Calculated properties

Pd2AgAu [Fm-3m] / DFT-PBEsol / ρ 13.69 g/cm^3 / nearest-neighbor distance averaged over all atoms 2.732 angstrom / cell length a 6.309 angstrom / average Au-site bond length (8 nearest neighbors) 2.732 angstrom